Simulation summary

According to r2SCAN+U+rVV10, Mn3O8Te2 (#15) has a layer exfoliation energy of 33.4 meV/Å^2 and an exfoliation energy per unit area without the van der Waals term of 15.7 meV/Å^2.
According to r²SCAN, BiAl7Zr2Ba2 (#164) has a G-modulus of 31 GPa and a Young's modulus of 76 GPa.
According to r²SCAN, the (001) face of IrPt4NiCu4Te11I4 (#12) has a H adsorption energy (r2SCAN) of 0.43 eV, a S adsorption energy (r2SCAN) of 0.85 eV and a r2SCAN adsorption energy of H relative to that of S of -0.42 eV.
At the r2SCANh level, SnBa23N8F24 (#8) shows a calculated band gap Eg of 2.1 eV.
At the r2SCAN+rVV10 level, the (001) face of PdBa2H4 (#62) shows an E_surf of 0.6 J/m^2.
According to r²SCAN, Bi3YO6 (#229) has an average volume per atom of 17 Å^3/atom.
At the derived from a search for surface states (r2SCAN+rVV10) level, PbSrS2 (#166) (remark: may differ on a face or cut of like energy) shows a semi-local surface gap normalised to the bulk value, Eg,surf/Eg,bulk of 100 %.
According to r²SCAN, AlInSr2O5 (#46) has a net spin moment of 0.0 μB per atom.